orthorhombic Zr6Ru5Pt in Immm, No. 71 | r²SCAN | wavelength (dip in reflectance) 520 nm | reflectance (dip in reflectance) 45 %
orthorhombic Ca2Cu3 in Immm, No. 71 | r²SCAN | wavelength (dip in reflectance) 440 nm | reflectance (dip in reflectance) 49 %